First-principles data

HISS gives TlNiGaF6 (P312) a computed band gap Eg of 6.65 eV.

r2SCAN+rVV10 predicts that the (11-20) surface of CoCu2Al4 (R-3m) (5.5 Å slab) has a computed band gap Eg of 0.00 eV.

DFT-LDA gives PbSe (Cmcm) a computed band gap Eg of 0.00 eV. Experimentally, PbSe (rocksalt, Fm-3m) has a band gap of 0.26 eV (direct).

TASK gives the (100) surface of NbSiSb (P4/nmm) (7.3 Å slab) a computed band gap Eg of 0.00 eV.

HSE06 hybrid DFT predicts that the (100) surface of RhNiP (P4/nmm) (8.7 Å slab) has a computed band gap Eg of 0.00 eV.

HSE06 hybrid DFT gives the (100) surface of Co2Pd2Ni5 (C2/m) (10.2 Å film) a computed band gap Eg of 0.00 eV.

DFT (PBEsol) predicts that NiMn (P2/m) (remark: doubtful) has a computed band gap Eg of 0.00 eV. Experiment gives NiMn (L1_0, P4/mmm) a band gap of 0 eV (a metal, no gap).

GW (G0W0 from r2SCAN) predicts that Hf4ZrSe10 (C2/m) has a computed band gap Eg of 1.15 eV.

r2SCAN+rVV10 predicts that the (001) surface of Fe8Co2Si (C2/m) (11.9 Å slab) has a computed band gap Eg of 0.00 eV.

HSE06 hybrid DFT gives ScZrBi (P4/nmm) a computed band gap Eg of 0.00 eV.

DFT (PBEsol) gives HfTaFe2Ga10 (I4/mmm) a computed band gap Eg of 0.00 eV.

DFT-LDA predicts that BaCa3Sb2O (I4mm) has a computed band gap Eg of 0.53 eV.

HSEsol predicts that the (101) surface of Zn2GeTe4 (I-42m) (5.3 Å slab) has a computed band gap Eg of 2.06 eV.

HSE06+D3 gives an isolated sheet of Cu2SnCl6 (R-3) (1L) a computed band gap Eg of 2.45 eV.

r2SCAN meta-GGA predicts that the (010) surface of LaAuS2 (C2/m) (11.5 Å film) has a computed band gap Eg of 1.74 eV.

HSE06 hybrid DFT predicts that the (010) surface of AgCuGeSe3 (Cc) (12.1 Å slab) has a computed band gap Eg of 0.94 eV.

HSE12s predicts that a (100)-oriented film of HfVGa (thickness ≈ 9 Å, indices referred to the ordered cell, Al substituted for the outermost Ga) has a computed band gap Eg of 0.00 eV.

r2SCAN meta-GGA predicts that Sr2AgAuBi2 (P-4m2) has a computed band gap Eg of 0.00 eV.

BLYP predicts that the (10-10) surface of La3RuIn (P63/mmc) (13.0 Å slab) has a computed band gap Eg of 0.00 eV.

DFT (PBEsol) gives the (101) surface of rutile SnO2 (P42/mnm) (13.3 Å film) a computed band gap Eg of 0.76 eV. Experiment gives bulk SnO2 (tetragonal, P42/mnm) a band gap of 3.6 eV.

HSE06 hybrid DFT gives tetragonal PbTiO3 (P4mm) a computed band gap Eg of 2.89 eV.

HSE06 hybrid DFT predicts that the (001) surface of V3CrMn (Cmcm) (6.1 Å slab) has a computed band gap Eg of 0.00 eV.

HSE06 hybrid DFT gives Hf3ZnGa3 (C2/m) a computed band gap Eg of 0.00 eV.

r2SCAN+rVV10 gives the (001) surface of TiTe (Pnma) (10.0 Å film) a computed band gap Eg of 0.00 eV.